a Ge dangling bond (backed by two Si and one Ge) near the interface of SiO2 on relaxed Si0.5Ge0.5(001), 0.6 Å into the Si0.5Ge0.5 from interface 2 by r2SCAN meta-GGA (remark: one site in one model; shallow levels aren't counted) => stable charge state at the VBM of Si₀.₅Ge₀.₅ 0.00 e, stable charge q at the Si₀.₅Ge₀.₅ conduction-band edge Fermi level position -1 e